First-principles data

According to DFT (PBEsol), Ge6Si5C3 in Cm, No. 8 (-1% uniaxial strain along [001]) has a V/N of 16.6 Å³/atom.